First-principles data

## amorphous form of InGaZnO₄, Ga atom (bonded to 6 O at 1.94 to 2.18 Å), pristine structure from quench run 7
HSE06 on r²SCAN geometries results
remark: such values missed their lab check; a learned potential made the glass
quadrupole coupling C_Q of ⁷¹Ga: 13.3 MHz